Computed values

r2SCAN+rVV10 gives ordered Hg0.5Cd0.5Te (I-42d, No. 122) a field gradient Vzz (Hg) of 0.08 ×10²¹ V/m², a field gradient's asymmetry (Hg) of 0.00, a quadrupole coupling size (Hg) of 0.753 MHz and a highest NQR line (Hg) of 0.376 MHz.
DFT (r2SCAN) gives Li2MgPuO4 (I-4m2, No. 119) a magnetisation of 0.53 T.
r2SCAN with HSE06 band edges predicts that In vacancy in InSbO4 (P21/c) has a unpaired electrons (charge +3) of 2.
r2SCAN+rVV10 with HSE06 band edges predicts that single-layer BiOI in contact with Nb(110) (remark: the sheet didn't stay whole; this method failed a lab check: a barrier's change between two contacts, against spectra) has an electron barrier of -0.752 eV.
r2SCAN with HSE06 band edges predicts that Si on V's site in α-Mg2V2O7 (P21/c) (site 4e at 0.19 0.02 0.81, in the growth that favours it most) (remark: further charges may be stable) has a formation energy with Fermi level at valence band top (charge 0) of 1.76 eV and a formation energy with Fermi level at valence band top (charge -1) of 3.64 eV.
hybrid DFT (HSE06) gives P on Si's site in stannite Cu2HgSiTe4 (I-42m) an emission peak if radiative (hole capture at charge 0) of 0.40 eV.
r2SCAN + SOC predicts that full-Heusler Fe2TiSb has a magnetic anisotropy constant of -0.52 MJ/m³ and a magnetic anisotropy energy of -0.091 meV per magnetic atom.
r2SCAN + SOC predicts that CoNi2Zn4 (I4/mmm, No. 139) has a magnetic anisotropy constant of 0.045 MJ/m³ and a magnetic anisotropy energy of 0.025 meV per magnetic atom.
DFT (r2SCAN) predicts that Au2Zn8In (C2/m, No. 12) has a field gradient Vzz (Au) of -17.1 ×10²¹ V/m², a field gradient's asymmetry (Au) of 0.84, a quadrupole coupling size (Au) of 226 MHz and a highest NQR line (Au) of 126 MHz.
DFT (r2SCAN) gives 193Ir Mössbauer spectroscopy of Ca2Rh3IrSn4 (P-4m2, No. 115) a quadrupole splitting (Ir) of 1.35 mm/s, a field gradient Vzz (Ir) of 8.78 ×10²¹ V/m² and a field gradient's asymmetry (Ir) of 0.00.
DFT (r2SCAN) gives Cu2MgSiSe2S2 (Fmm2, No. 42) a rms displacement at 298 K (Si, a) of 0.088 Å, a rms displacement at 298 K (Si, b) of 0.088 Å, a rms displacement at 298 K (Si, c) of 0.085 Å, a rms displacement at 298 K (Se, a) of 0.101 Å, a rms displacement at 298 K (Se, b) of 0.095 Å and a rms displacement at 298 K (Se, c) of 0.096 Å.
DFT (r2SCAN) gives Mg4P6N12Se (I-43m, No. 217) (600 K) a four phonon percent of heat carrying phonons scattering of 7 and a tunnelling percent of conductivity of 4.
DFT (r2SCAN) predicts that MoPd3Pt4 (I4/mmm, No. 139) has a field gradient Vzz (Pt) of -6.37 ×10²¹ V/m² and a field gradient's asymmetry (Pt) of 0.18.
hybrid DFT (HSE06) gives the Ba_Hf-C_O associate in monoclinic HfO2 (remark: Ba_Hf–C_O(-2) is lower with its parts further apart) a metastable transition level above valence band (-2/-3) of 4.90 eV and a metastable transition level below conduction band (-2/-3) of 0.82 eV.
r2SCAN with HSE06 band edges gives W_As in Ba3(AsO4)2 (R-3m, No. 166) a zero phonon line (hole capture at charge 0) of 4.99 eV, a relaxation energy (hole capture at charge 0) of 1.64 eV, a mean phonon energy (hole capture at charge 0) of 61 meV, a lower bound on the Huang Rhys factor (hole capture at charge 0) of 27.0, a classical barrier to nonradiative capture (hole capture at charge 0) of 1.72 eV and an emission peak if radiative (hole capture at charge 0) of 3.35 eV.
DFT (r2SCAN) gives K3OsN3 (Cmcm) a field gradient Vzz (Os) of 63.8 ×10²¹ V/m², a field gradient's asymmetry (Os) of 0.17, a quadrupole coupling size (Os) of 1327 MHz and a highest NQR line (Os) of 667 MHz.